Calculations on a Te atom occupying a S lattice site in rhombohedral S3SeSn2 (#166) (site fraction 1/12) with PET-OMat-S (machine-learned potential) yield a substitution energy of 0.61 eV.
With PET-MAD-S 1.6 (machine-learned potential), we obtain for a neutral vacant W site in trigonal NbSe3TeW (#156) (24-atom supercell, elemental reference states) (remark: doubtful: it includes the strain energy of another functional's geometry) a defect formation energy of 3.94 eV.